We ran r2SCAN meta-GGA on the (100) surface of Li2WO4-IV (C2/c) and found that its ionization energy is 6.0 eV.
When the (103) surface of Ba2MgF6 (I4/mmm) is calculated with r2SCAN meta-GGA, the ionization energy is 8.0 eV.
We ran r2SCAN meta-GGA on the (001) surface of FeTlSe2 (No. 12) and found that its ionization energy is 4.8 eV.
When the (100) surface of Ti3Pb2O8 (No. 12) is calculated with r2SCAN meta-GGA, the ionization energy is 5.1 eV.
We ran r2SCAN+rVV10 on the (110) surface of Pb4SnTe5 (I4/mmm) and found that its ionization energy is 4.6 eV.
We ran r2SCAN meta-GGA on the (010) surface of Ag2CdSiS4 (Pc) and found that its ionization energy is 6.0 eV.
When the (021) surface of MoBa3N4 (No. 61) is calculated with r2SCAN meta-GGA, the ionization energy is 2.6 eV.
We ran r2SCAN meta-GGA on the (10-10) surface of ZnMg2BN3 (No. 194) and found that its ionization energy is 3.7 eV.
We ran r2SCAN+rVV10 on the (001) surface of CuRbTe3 (No. 14) and found that its ionization energy is 2.7 eV.
We ran r2SCAN+rVV10 on the (110) surface of alpha-NaVO3 (C2/c) and found that its ionization energy is 7.2 eV.
When the (10-12) surface of Ca2MgO3 (P-3m1) is calculated with r2SCAN meta-GGA, the ionization energy is 4.4 eV.
When the (100) surface of CaSiF6 (No. 225) is calculated with r2SCAN meta-GGA, the ionization energy is 9.3 eV.
When the (001) surface of Y4Se7 (No. 117) is calculated with r2SCAN+rVV10, the ionization energy is 5.3 eV.
When the (10-1) surface of MoCu2O5 (No. 12) is calculated with r2SCAN meta-GGA, the ionization energy is 6.6 eV.
We ran r2SCAN meta-GGA on the (100) surface of MgLi2GeTe4 (No. 82) and found that its ionization energy is 5.5 eV.
When the (010) surface of In2ZnGeN4 (No. 31) is calculated with r2SCAN meta-GGA, the ionization energy is 5.2 eV.